Formula & Symmetry & Functional & Result \\
\hline
Co$_2$MgCa$_2$ & Immm & PBEsol & K$_0$ 56 GPa \\
Pb5Sn2Se7 & Immm & r2SCAN & calculated minimum direct band gap 0.234 eV \\
SnHgCu$_2$S$_2$Te$_2$ & C2 & LDA & density of states within about 0.2 eV of the Fermi energy 0.065 states/eV per atom \\
Cu$_6$GeWSe$_8$ & F$\bar{4}$3m & PET-OMAD-S (machine-learned potential) & lowest zone-centre optic mode frequency (negative when imaginary) 41.62 cm⁻¹ \\